crystal, symmetry, system, functional, V/N [Å³/atom]
Pd3Bi2S2, I213, -, r²SCAN, 21.1
Ho2NiSi, Amm2, -, r²SCAN, 20.7
MnGa2, "P4/mmm, No. 123", non-spin-polarized, r²SCAN, 14.2
HfV2H4, I41/a, -, r²SCAN, 8.1